Calculated properties

Compound	Space group	Functional	Result
Sc-Pd-Sn compound ScPd₄Sn	C2/m	DFT (r2SCAN)	states at Fermi level with spin-orbit coupling 0.44 per eV per atom
Ta-Cu-Zn compound TaCu₂Zn	P4mm	DFT (r2SCAN)	states at Fermi level with spin-orbit coupling 0.49 per eV per atom; cohesive energy with spin-orbit coupling 4.18 eV/atom
sodium plutonium tin sulfide (Na₂PuSnS₄)	P2/m	DFT (r2SCAN)	states at Fermi level with spin-orbit coupling 0.69 per eV per atom
La-Rh-Sn compound LaRhSn₂	Cmcm	DFT (r2SCAN)	states at Fermi level with spin-orbit coupling 0.45 per eV per atom